Simulation summary

r2SCAN meta-GGA predicts that half-Heusler ScPdSb has a mean atomic volume of 21 Å^3/atom. r²SCAN+U+rVV10 gives Mn$_{3}$Cl$_{8}$ (No. 12) a mean atomic volume of 22 Å^3/atom. r2SCAN meta-GGA gives KLu(SeO$_{4}$)$_{2}$ (No. 148) a bulk modulus B$_{0}$ of 18 GPa. r²SCAN+rVV10 predicts that CuFe$_{3}$O$_{5}$ (No. 12) has a heat of formation of -1.5 eV per atom. r2SCAN meta-GGA predicts that Pb$_{3}$NbS$_{6}$ (No. 163) has a S p contribution to the DOS at the Fermi level of 73 %. r2SCAN meta-GGA gives KTaO$_{2}$(TeO$_{3}$) (No. 11) a mean atomic volume of 17 Å^3/atom. r²SCAN+rVV10 predicts that LiV$_{3}$O$_{4}$ (No. 139) has a mean atomic volume of 9 Å^3/atom. r2SCAN meta-GGA gives Pa$_{2}$UBi (No. 123) a mass per unit volume of 15.10 g cm⁻³, a decomposition energy (negative if stable) of 158 meV atom⁻¹, a cohesion energy of 5.19 eV per atom and a N(E$_{F}$) of 1.22 per eV per atom.